| Crystal | Case | Method | Remark | Zn 1s binding energy shift in the initial-state approximation, relative to the Zn mean in the pristine film [eV] | Change in the atom's initial-state Zn 1s binding energy on introducing the defect [eV] |
|---|---|---|---|---|---|
| amorphous InGaZnO4 (cooled at 3 K/ps) | Zn atom (bonded to 4 O; 2.95 Å from the defect) at interstitial H (charge -1; as a hydroxyl; nearest metals In at 2.3 Å, Ga at 2.5 Å, In at 2.5 Å, Ga at 2.8 Å and Zn at 3.0 Å) | r2SCAN | not checked against measurements; a learned potential made the glass; metals trap two of the electrons, and in HSE06 such forms are almost never as stable as charge +1; without the cell's charged background, about 0.2 eV higher per unit of positive charge; with the core hole its sign may differ | 0.29 | 0.01 |